RbOH·2H2O (I4mm) | r²SCAN+rVV10 | computed bandgap 5.52 eV
VNiPt (Cmcm) | r2SCAN | computed bandgap 0.00 eV
Sr3Rh7Cu8 (Cmmm) | r2SCAN | computed bandgap 0.00 eV
KNa2P (Fm-3m) | DD-RSH-CAM | computed bandgap 2.12 eV
NbV4C4 (I4/m) | r2SCAN | computed bandgap 0.00 eV
FrAtBr (I4/mmm) | r2SCAN | computed bandgap 2.12 eV
TlBeF3 (Pnma) | r²SCAN+rVV10 | computed bandgap 4.88 eV
BaSr2MgSi2O8 (P-3m1) | HSE06 | computed bandgap 6.66 eV